First-principles data

crystal; symmetry; system; theory; result
Sc8Zr2ZnHg; I4/mmm; -1% uniaxial strain along [110]; DFT-r2SCAN; "lattice constant a 4.562 Å; lattice constant c 26.48 Å; density 4.870 g/cm³; mean distance to the nearest neighbour 3.082 Å; shortest distance from Zn to its first shell of neighbours 2.963 Å; longest distance from Zn to its first shell of neighbours 3.238 Å"
AlInO6Sc2; P2_1/c; -; DFT-r2SCAN; "lattice constant a 5.079 Å; lattice constant b 5.389 Å; lattice constant c 9.173 Å; density 5.155 g/cm³; mean distance to the nearest neighbour 1.958 Å; β of the conventional cell 122.8 °"